With PBEsol, we obtain for the (11-20) surface of Si2CGe (space group P3m1) (6.9 Å film) a nearest-neighbor distance averaged over all atoms of 2.050 Å, a z_max − z_min of the slab's atomic positions of 6.969 Å and a minimum atomic pair distance r_min of 1.781 Å.
With r2SCAN, we obtain for a C-for-N substitution (site 1 of 2) in WHfN (space group P31m, no. 157) (C doping level: 16.7%) a density of states within about 0.4 eV of the Fermi energy of 0.280 states/eV per atom.
Calculations on low quartz (silica) with LAK (remark: doubtful: it includes the strain energy of another functional's geometry) yield a heat of formation of -3.07 eV atom⁻¹. In the lab, it shows a formation enthalpy of -910.7 kJ/mol (alpha quartz, single crystal, 298.15 K).
Calculations on the (110) surface of ZrTi2N3 (space group I4/mmm) (6.5 Å film) with PBEsol yield a work function of 2.63 eV.